{"compound": "a-InGaZnO4 cooled at a rate of 3 × 10¹² K/s", "system": "O atom (bonded to 1 In and 3 Zn; 3.58 Å from the defect) at an O vacancy holding two H (charge +2; as one H on metal and a hydroxyl; the missing O was bonded to 1 In, 1 Ga and 2 Zn; nearest metals Ga at 1.9 Å, Zn at 2.1 Å, Zn at 2.5 Å, In at 2.6 Å and Ga at 3.5 Å)", "method": "DFT (r2SCAN)", "remark": "such values missed their lab check; a learned potential made the glass; includes a lasting rearrangement of the glass", "¹⁷O quadrupole coupling C_Q (eQV_zz/h) [MHz]": -1.11, "quadrupole asymmetry parameter η": 0.77}